Computed values

According to rev-vdW-DF2, gaseous Ru(C5H4Me)2 (from the solid, SG P21/c, 4 formula units in the primitive cell, packing transferred from the Fe analogue (hypothetical)) has a lowest harmonic wavenumber of 25 cm-1.